First-principles data

HSE06@PBE predicts that MgZn5O6 [P31m] has a calculated band gap of 2.9 eV.
DFT (PBEsol) predicts that Cd2HgZnS4 [P3m1] (P3m1 order with 10% unlike pairs) has a volume of 24 Å³/atom.
PET-OMAD-S (machine-learned potential) predicts that SrAg5 [P6/mmm] has an energy of formation of -0.2 eV/atom.
hybrid DFT (HSE06) gives Ge5Si [P3m1] a calculated band gap of 1.0 eV.